Computed values

Formula	Functional	Remark	Formation energy [eV]
uncomplexed tin point defect in the polar HfO2 polymorph with μ(O) at −3 eV relative to its reference	r2SCAN (Freysoldt)	Fermi level 2 eV below the conduction edge	0.503